Simulation summary

amorphous In-Ga-Zn-O (In:Ga:Zn = 3:1:1), O atom (bonded to 4 In; 3.55 Å from the defect) at interstitial H (charge +1; as a hydroxyl; nearest metals Zn at 2.4 Å, In at 2.6 Å, In at 2.7 Å, In at 2.8 Å and In at 3.4 Å); DFT (r2SCAN) (remark: not checked against measurements; a learned potential made the glass; without the cell's charged background, about 0.2 eV higher per unit of positive charge; with the core hole its sign may differ); O 1s binding energy shift without final-state effects, relative to the O average in the defect-free film: 0.21 eV; defect-induced initial-state shift in the O 1s binding energy of the same atom: 0.13 eV
pseudomorphic Al0.25Ga0.75N on GaN(0001), Ga atom (bonded to 4 N at 1.88 to 2.34 Å; 2.0 Å from the defect's centre; 0.9 Å into the GaN from the interface at the N face (000-1) of GaN) at interstitial H (charge +1; 2.8 Å into the GaN from the interface at the N face (000-1) of GaN) in a stack; PBEsol ΔSCF on HSE06 geometries (remark: atoms' shifts narrowly missed their lab check; one small model of the interface; the alloy is an ordered stand-in); Ga 2p BE shift (reference: mean line position inside defect-free GaN): 1.01 eV; Ga 2p ΔBE (initial-state part, ref. mean BE inside GaN without the defect): 1.14 eV; contribution of final-state effects to the gallium 2p XPS peak shift from the mean position inside the GaN without the defect: -0.13 eV
freestanding Hf₀.₅Zr₀.₅O₂ membrane with (100) faces and 8 cation layers, derived from the tetragonal P42/nmc polymorph, Miller indices referred to a 3.6 × 3.6 × 5.2 Å cell, alternating Hf and Zr planes, 5 H₂O adsorbed per 37 Å² cell on each surface; r2SCAN on r2SCAN+rVV10 geometries (remark: the same calculation in r2SCAN+rVV10 missed its lab check; the bare film is only metastable; it may have no barrier to the lower form; only metastable); ΔE per adsorbed H₂O with respect to the clean film (negative when adsorption is favored): -1.124 eV
Ge(111) with a monolayer of H (one on each outermost Ge atom), etch step (*Ge)GeH2F + HCl(g) → *GeH + GeH2ClF(g) (HCl breaking the last Ge-Ge back bond), 1.25 nm² supercell; r2SCAN+rVV10 (remark: not checked against measurements); adsorption energy of the pre-reaction complex (negative if exothermic): -0.32 eV; reaction energy from separated reactants to separated products: -0.14 eV; adsorbed product complex energy with respect to the isolated reactants: -0.35 eV; desorption energy of the gas-phase product: 0.21 eV
zinc blende GaN with Mg on 6.25% of the cation sites and W on 2.08% of the cation sites, stress-free, one quasi-random Ga44Mg3WN48 cell; r2SCAN+rVV10; Q_Bader(Ga), mean: 1.65 e; Q_Bader(Mg), mean: 1.69 e; Q_Bader(W), mean: 2.47 e; Q_Bader(N), mean: -1.67 e
ruthenium (Fm3̄m, no. 225), under uniaxial tension along [110], all other stress components relaxed; DFT (PBEsol) (remark: not checked against measurements; in r2SCAN an instability sets in before the peak); nominal tensile strain at the stress maximum: 15 %
amorphous In-Ga oxide (In:Ga = 1:1), O atom (bonded to 1 In and 2 Ga at 1.86 to 2.20 Å), defect-free, quenched sample 8; HSE06 on r2SCAN geometries (remark: such values missed their lab check; a learned potential made the glass); ¹⁷O C_Q: 4.71 MHz
Si-site Mn at the commensurate tetragonal MoSi₂(110)/TiN(111) heterointerface, Ti-terminated on the TiN side, solute coverage 1 atom per 0.71 nm², 4:9 coincidence cell, 0.1° rotation, TiN strained 0.9% and 0.6%; RPBE (remark: the same calculation in r2SCAN missed its lab check; an idealized interface, with no sites tried inside the TiN; the conductor would break within itself first); Rice-Wang embrittlement energy per solute atom, signed negative for embrittlers and positive for cohesion enhancers, solute ending up on the TiN fracture surface: 0.73 eV
O-vacancy defect near the HfO₂(100) (orthorhombic)/SiO₂ (amorphous) interface, depth 1.8 Å in o-HfO₂ (from interface 2), 3-fold Hf-coordinated site; hybrid DFT (HSE06) (remark: one site in one model; not converged with the cell's size; this method missed its lab check); vertical +1 → 0 transition level above the valence band maximum of orthorhombic HfO₂: 5.21 eV; lattice relaxation energy following the vertical +1 → 0 transition: 1.17 eV; vertical 0 → +1 transition level above the valence band maximum of orthorhombic HfO₂: 2.83 eV; lattice relaxation energy following the vertical 0 → +1 transition: 1.20 eV; ΔQ = (Σ mi ΔR_i²)^½ between charge states +1 and 0: 3.8 amu^½ Å
amorphous In-Ga-Zn oxide (In:Ga:Zn = 10:1:1), In atom (bonded to 6 O; 3.64 Å from the defect) at an O vacancy with one H 2.5 Å away (charge -1; as H on metal; the missing O was bonded to 2 In and 1 Ga; the metals nearest to the vacant site are In at 1.4 Å, Ga at 1.6 Å, In at 2.2 Å, In at 3.2 Å and In at 3.5 Å); LAK on r2SCAN geometries (remark: such values missed their lab check, which had only other elements; a learned potential made the glass; metals trap two of the electrons, and in HSE06 such forms are almost never as stable as charge +1); ¹¹⁵In quadrupolar coupling constant C_Q: -198 MHz
gallium zinc oxide (amorphous, 5 Ga per 1 Zn), O atom (neighbours Ga at 1.80 Å (which has 4 O), Ga at 1.86 Å (4 O), Zn at 1.99 Å (4 O)), melt-quench model no. 3, without defects, 1 eV smearing, energy calibration from the experimental ZnO peak position; r2SCAN with half a core hole (remark: such values missed their lab check; a learned potential made the glass); O K-edge absorption onset at a cross section of 0.25 Mb: 532.56 eV; center of gravity of the O K-edge absorption from 528 to 548 eV: 539.19 eV; E_peak of the O K-edge absorption (single peak): 536.7 eV
gaseous SiF(NCO), name: fluoro(isocyanato)silicon; binary-encounter-Bethe (BEB) theory on G0W0 levels//ωB97X-D3(BJ) (remark: not checked against measurements); electron energy at which the ionization cross section peaks: 88 eV
Ti₂AlC (P6₃/mmc, no. 194), iridium diffusion by exchange with a vacancy, occupying the Al lattice site, associated with a missing Al atom; DFT (r2SCAN); Bader charge on Ir in the most stable configuration: -3.04 e; magnetic moment of Ir in the lowest-energy state: 0 μ_B; ΔV_rel (ground state): -4.3 Å³; shortest Ir–Al interatomic distance in the most stable configuration: 2.55 Å; shortest Ir–Ti interatomic distance in the most stable configuration: 2.72 Å
SiH₃Cl(ad) → SiH₃(ad) + Cl(ad) on Co/Si-terminated CoSi(100) precovered with CH₂CHCH₂ at 3.4 × 10¹⁴ cm⁻², 1.17 nm² surface supercell; RPBE//rev-vdW-DF2 (remark: the layer rearranges into a higher form than its reference, and a lower one may exist); reverse barrier height, Eb,rev, from products at infinite separation on the surface: 1.08 eV; apparent activation barrier, referenced to the gas-phase reactant: 1.33 eV; transition-state energy relative to that on the clean surface, both referenced to the gas phase: 1.68 eV
Hf₂Si₂O₅N₂ with an amorphous structure, reaction Hf-O + NH3 → Hf-NH2 + H-O of one molecule with one Hf-O bond, single site chosen for a low-energy product: bond length 1.96 Å, Hf under attack with 6 O neighbors, departing O with 2 Hf neighbors and a bond angle of 147°; r2SCAN on r2SCAN+rVV10 geometries (remark: not checked against measurements; a learned potential made the glass; other bonds change too; the search is unsure in glasses with a metal); E(pre-reaction complex) − E(empty glass) − E(free molecule): -1.14 eV
hydroxylated monoclinic-phase HfO₂(1̄11) slab with 2.3 on-top OH, 2.3 bridging OH and 2.3 H₂O per nm², reaction O-H* + Ta(NMe2)5 → O-Ta(NMe2)4* + HNMe2 (first ligand exchange), surface cell area 1.31 nm²; rev-vdW-DF2//r2SCAN+rVV10 (remark: r2SCAN+rVV10 missed its lab check on barriers; the path ends above the lowest product, and the step's own rise may be far lower); effective energy barrier including the desorption step (largest climb from any state to any later state): 0.55 eV
titanium disilicide (Cmcm, no. 63), I trapped at a vacancy of Ti; PBEsol on rescaled r2SCAN geometries (remark: not checked against measurements; the lowest interstitial has a host atom off its site, which may take a high barrier to reach; the small cell strains the interstitial, raising its energy); log₁₀(N_vac/N_host) for a trapped I fraction of 0.5 at T = 100 °C: -50.2; log₁₀(N_vac/N_host) for a trapped I fraction of 0.5 at T = 400 °C: -28.0; log₁₀(N_vac/N_host) for a trapped I fraction of 0.5 at T = 800 °C: -17.7
gas-phase dissociative ionization e⁻ + NiMe2(cod) → NiMe2⁺ + cod + 2 e⁻, cod: 1,5-cyclooctadiene; r2SCAN-D4//ωB97X-D3(BJ) (remark: not checked against measurements); minimum energy thermochemically required for the reaction at 0 K: 9.69 eV
the reaction AlH(CH3)2Cl* + Cu* → Al(CH3)2Cl* + CuH* on Al/Cu-terminated η2-CuAl(001) (axes b < c < a); r2SCAN+rVV10//rev-vdW-DF2 (remark: this method puts whole depositions too far uphill); reaction energy relative to isolated adsorbed species, without coadsorbate interactions: -0.78 eV
indium zinc oxide (amorphous, 1 In per 2 Zn), O atom (bonded to 2 In and 2 Zn at 1.92 to 2.21 Å), pristine, quenched model 7; HSE06 on r2SCAN geometries (remark: such values missed their lab check; a learned potential made the glass); ¹⁷O C_Q: -1.31 MHz
reaction IrCp(CO)2* → Ir(cyclo[CCHCHCHCH])(CO)2* + H* on Ir(211) precovered with 7.7 CO per nm², 1.82 nm² surface supercell; RPBE//rev-vdW-DF2 (remark: an adsorbate's ring lies on the surface, and has nearly left its metal; an adsorbed state may be short-lived; the reactant is unbound in this method, so this means little); activation energy from the adsorbed reactant: 0.87 eV
a single W adatom on Hf(0001); transition-state theory on RPBE with PBEsol's prefactor (remark: the same calculation in r2SCAN+rVV10 missed its lab check on barriers; the program warned about an electronic state; functionals disagree on its spin; the slab's magnetism may be an artefact; the prefactor is assumed, and may be tenfold off); Γex per path for adatom exchange with a surface atom at 25 °C: 7.5e-07 s⁻¹; Γex per path for adatom exchange with a surface atom at 100 °C: 0.0037 s⁻¹; Γex per path for adatom exchange with a surface atom at 250 °C: 61 s⁻¹; Γex per path for adatom exchange with a surface atom at 400 °C: 13000 s⁻¹
Sc₂O₃ with an amorphous structure, one Kr atom, at one cell's bottleneck, in a ring of 5 Sc and 5 O atoms, centred 1.16 Å from the nearest atom of the undisturbed glass, closest contact Kr to O 2.52 Å; rev-vdW-DF2 on r2SCAN+rVV10 geometries (remark: not checked against measurements; a learned potential made the glass; bonds of the glass change; a lower path may be missing); permeation barrier (highest point on the lowest-barrier path through the glass, relative to the free gas): 5.20 eV; activation energy for diffusion, from the most stable site to the top of the easiest path through the glass: 3.84 eV
clean m-ZrO₂(1̄11), Br atom (bonded to 2 Zr of the surface) of reacted SiBr4 (split into Br3Si (on O and Zr) and Br (on Zr)), θ = 0.75 nm⁻²; HSE06 ΔSCF on r2SCAN+rVV10 geometries (remark: its lab check passed, but had no case like this; other products may be lower); Br 3d5/2 BE (vs. E_vac of the adsorbate-free surface, one-point calibration to experiment): 73.42 eV